Simulation summary

Within DFT-r2SCAN, Au2AgIn2Sn [P-4m2] is found to have an out-of-plane (c-axis) ρλ product of 16.58 10⁻¹⁶ Ω m².
Na2SICl3Br2 [Fmm2] was studied in PBEsol+D3(BJ) (remark: doubtful: it includes the strain energy of another functional's geometry), where its ΔHf equals -0.94 eV/atom.
Within rev-vdW-DF2, Hf4CN2 [No. 139] is found to have a V/N of 13.4 Å^3/atom.
Pb2CdSnTe4 [No. 99] (biaxially strained by -2.4% in the (110) plane, cell otherwise fixed) was studied in DFT-r2SCAN, where its DOS within ~0.2 eV of EF equals 0.073 states/eV per atom, its energy relative to the unstrained structure equals 15.34 meV per atom and its avg. in-plane stress (+ = tension) equals -3.383 GPa.